Computed values

We ran HSE06 hybrid DFT on the B_N–Be_B pair in h-boron nitride (at the measured lattice, charge 0, spin 1/2, about Cs symmetry, nucleus: Be with 3 N at 1.59 to 1.92 Å, part of the defect, 2.15 Å from the atom with the most spin) (remark: the sign means little, as η is near 1) and found that its quadrupole coupling eQVzz/h of ⁹Be is -1.90 MHz and its field-gradient asymmetry η is 0.91.